According to PBE+D3(BJ), a neutral S-on-Se antisite (next to 3 Mo) in MoVS2Se2 (P3m1) (24-atom cell) has a mean outward shift of the defect site's first shell of neighbours of -0.025 Å and a largest shift of a host atom of 0.025 Å.
According to DFT-PBEsol, Sc2AlGa3 (R-3m) has a density of states within about 0.4 eV of the Fermi level of 0.484 states/eV per atom, a highest zone-centre vibration of the computed cell of 392.0 cm⁻¹ and an energy of mixing from ScAl2 and ScGa2 in the Fd-3m structure of -18.50 meV/atom.